Computed values

Within PBEsol (partly with r²SCAN force constants) + T-matrix and Boltzmann transport, the S(C) defect in 4H-SiC (4H polytype, hexagonal (h) C site, neutral, 1e20 defects/cm³) (remark: the same calculation in r2SCAN missed its lab check; from a small supercell, whose images affect the defect strongly) is found to have a phonon thermal conductivity normal to the c-axis at room temperature of 224 W/m-K and a lattice thermal conductivity along the c axis at room temperature of 206 W/m-K.